Simulation summary

* formation of cyclo[C(CH₂CH₃)CH₂CH₂CH₂CH₂]* and H* from cyclo[CH(CH₂CH₃)CH₂CH₂CH₂CH₂]* on the NiAl(110) facet with Al/Ni termination: RPBE//rev-vdW-DF2 (remark: not checked against measurements) ΔE of reaction with adsorbates at infinite separation 1.25 eV
* the reaction Al(CH3)Cl* → AlCl* + CH3* on Al-terminated Al3Ta(110): optB88-vdW//rev-vdW-DF2 (remark: this method puts whole depositions too far uphill) ΔE of reaction with adsorbates at infinite separation 0.66 eV
* *CH₃CHC → *CH₂CHC + *H over Co(0001): r2SCAN+rVV10//rev-vdW-DF2 (remark: not checked against measurements) ΔE of reaction with adsorbates at infinite separation -0.16 eV
* Mo(110) with 5.4 Cl per nm² on its terrace, etch step *MoCl2 + *Cl → MoCl3(g) (the Mo is an adatom, and takes Cl from the terrace), 1.12 nm² cell: RPBE//r2SCAN+rVV10 (remark: not checked against measurements; a structure isn't fully relaxed) ΔE to the adsorbed final state, prior to desorption 0.49 eV